DFT results

When Zn2CuCa2P3 (space group P6_3/mmc) is calculated with HSE06, the Nv*K* for holes (HSE06) is 2.1, the smallest principal hole effective mass (HSE06) is 0.24 mₑ, the HSE06 hole effective mass along the heaviest direction is 1.98 mₑ, the min[E_VB1(k) − E_VB2(k)] for the top two valence bands near the VBM (HSE06) is 0.00 eV, the assured p-type complexity factor at the HSE06 level is 2.1 and the assured hole density-of-states effective mass (HSE06) is 0.56 mₑ.
We ran HSE06 on ordered GeTe0.8S0.2 (space group Imm2) and found that its Nv*K* for holes (HSE06) is 3.1, its smallest principal hole effective mass (HSE06) is 0.07 mₑ, its HSE06 hole effective mass along the heaviest direction is 0.89 mₑ, its min[E_VB1(k) − E_VB2(k)] for the top two valence bands near the VBM (HSE06) is 0.14 eV, its assured p-type complexity factor at the HSE06 level is 3.1 and its assured hole density-of-states effective mass (HSE06) is 0.28 mₑ.
When ordered Ba0.5Ca0.5Te2 (space group P4/nbm) is calculated with HSE06, the Nv*K* for holes (HSE06) is 1.5, the smallest principal hole effective mass (HSE06) is 0.26 mₑ, the HSE06 hole effective mass along the heaviest direction is 1.71 mₑ, the min[E_VB1(k) − E_VB2(k)] for the top two valence bands near the VBM (HSE06) is 0.40 eV, the assured p-type complexity factor at the HSE06 level is 1.5 and the assured hole density-of-states effective mass (HSE06) is 0.46 mₑ.
When AgTbBaS3 (space group C2/m) is calculated with HSE06 (remark: without spin-orbit coupling), the Nv*K* for holes (HSE06) is 2.1, the smallest principal hole effective mass (HSE06) is 0.36 mₑ, the HSE06 hole effective mass along the heaviest direction is 13.69 mₑ, the min[E_VB1(k) − E_VB2(k)] for the top two valence bands near the VBM (HSE06) is 0.46 eV, the assured p-type complexity factor at the HSE06 level is 2.1 and the assured hole density-of-states effective mass (HSE06) is 1.17 mₑ.